triclinic Nb2 O13 Te4 (P-1) by MPB, on r2SCAN with the gap of HSE06 → shortest wavelength at which a waveguide's dispersion is anomalous 665 nm
tetragonal Ba1 Na2 S4 Si1 (I-42m) by DD-r2SCANH with spin-orbit coupling → excess of the least direct gap over the band gap by DD-r2SCANH 0.00 eV
orthorhombic Sc3 Se1 (Pnma) by r2SCAN meta-GGA → energy of formation -0.89 eV per atom
CeRu2Ge2 (I4/mmm) by r2SCAN+rVV10 → density 8.98 g/cm³, energy above competing phases -51 meV/atom, cohesive energy 5.88 eV/atom, states at Fermi level 0.59 per eV per atom
monoclinic Hf3 N1 Zr1 (Cm) by r2SCAN, from the Fermi surface → mean plasma frequency 1.44 eV
monoclinic Ac1 O3 Tl1 (P21/m) by HSE06 hybrid DFT → energy of formation -2.03 eV per atom
rhombohedral octalithium plumbate (Li8PbO6) (R-3) by HSE06 hybrid DFT → computed band gap 4.09 eV
gallium(III) nitride (GaN) by TASK → computed excess of the least direct gap over the band gap in TASK 0.00 eV
orthorhombic H1 La1 Si1 (Cmcm) by Boltzmann equation in r2SCAN → share of the lattice thermal conductivity that is tunnelling between modes at 300 K by the Boltzmann equation in r2SCAN 0.45 %, mean width of the phonons, as a share of their frequency, at 300 K by the Boltzmann equation in r2SCAN 0.76 %
rhombohedral Co1 Nd2 Os3 (R-3m) by r2SCAN meta-GGA (remark: 4f moments left out) → largest atomic moment 1.57 μB, magnetisation 0.13 T, size of the spin polarisation at Fermi level 30 %, lead of parallel spins over the best other order 7 meV per magnetic atom
2H-niobium diselenide by rev-vdW-DF2 → density 6.28 g/cm³, energy above competing phases 10 meV/atom, states at Fermi level 1.02 per eV per atom [measured: density 6.3 g/cm³]
GdFeO3-type SRO by r2SCAN, for the best-conducting or the mean polarisation → energy of the lowest plasmon for the best-conducting or the mean polarisation 1.21 eV
cubic iron mononitride (FeN) (F-43m) by r2SCAN meta-GGA → computed least direct gap 0.84 eV
tetragonal Cs1 Mg4 P3 (0 0 1) surface (P4/mmm) by r2SCAN meta-GGA → surface energy 0.27 J/m²
tetragonal silicon ditelluride (SiTe2) (I-42d), (2 1 3) facet by r2SCAN+rVV10 (remark: may be polar) → surface energy 0.56 J/m²
G-phase Ta6Fe16Si7 (Fm-3m) by r2SCAN meta-GGA → bulk modulus 193 GPa